Computed values

monoclinic ScHf2Co4Si4 (scandium hafnium cobalt silicide) [C2/m, #12], neutral antisite Hf on the Co sublattice (Hf_Co), 33-atom cell by DFT (r2SCAN) -> average nearest-neighbor outward relaxation at the defect site 0.109 Å, max. displacement of host atoms 0.307 Å